{"formula": "Hf2ZrSiO8", "sg": "I-4m2", "case": "ε_biax = -1.5% in the (001) plane", "xc": "PBEsol", "mean atomic volume [Å3/atom]": 11.8}
{"formula": "Ga3Al2P3As2", "sg": "R3m", "xc": "PET-OMAD-S+D3(BJ) (machine-learned potential)", "bulk modulus B0 [GPa]": 79}
{"formula": "CdSiP2", "sg": "P3m1", "case": "lattice fixed to that of GeSiP2", "xc": "rVV10", "average nearest-neighbor distance [Å]": 2.396, "average of the 3 shortest interatomic distances from the Cd site [Å]": 2.694}
{"formula": "Sn2SSe", "case": "nanosheet", "xc": "LAK", "CBM depth below vacuum [eV]": 2.81}
{"formula": "Mg3O2Te", "sg": "P-3m1", "xc": "SevenNet-0 (machine-learned potential)", "remark": "doubtful: it relaxed to a cell whose proportions differ from the given one's by over 8%", "single-crystal elastic constant C44 [GPa]": 24.46, "Hill-averaged Poisson ratio": 0.385, "longitudinal wave velocity of the polycrystalline aggregate [km/s]": 5.267, "vt (polycrystal) [km/s]": 2.274, "elastic-constant Debye temperature TD [K]": 311.6}
{"formula": "orthorhombic perovskite BaTiO3", "case": "uniaxial [001] strain of +0.75%", "xc": "PET-OMat-S+D3(BJ) (machine-learned potential)", "strain energy [meV per atom]": 0.336, "applied uniaxial stress (σ > 0 for tension) [GPa]": 1.075}
{"formula": "AuTe2I", "sg": "Pmma", "case": "ε_biax = -3% in the (010) plane", "xc": "r²SCAN", "remark": "doubtful", "N(E) within ~0.2 eV of EF [states/eV per atom]": 0.107}
{"formula": "AgAsSe2", "sg": "R-3m", "xc": "LDA (VWN)", "computed band gap Eg [eV]": 0.00, "measured": "AgAsSe2 (rocksalt (B1), Fm-3m): band gap = 0.9 eV"}